{"formula": "monoclinic ZrO2", "sg": "P2_1/c", "case": "Ga_Zr, charge -1", "xc": "DFT (PBEsol)", "Ga–O distance (4th nearest O atom) [angstrom]": 2.06, "spring constant along the line from gallium to the 4th closest oxygen atom [eV/Å²]": 0.5, "Ga–O distance (5th nearest O atom) [angstrom]": 2.12, "spring constant along the line from gallium to the 5th closest oxygen atom [eV/Å²]": -0.4, "Ga–O distance (6th nearest O atom) [angstrom]": 2.23, "spring constant along the line from gallium to the 6th closest oxygen atom [eV/Å²]": -2.1}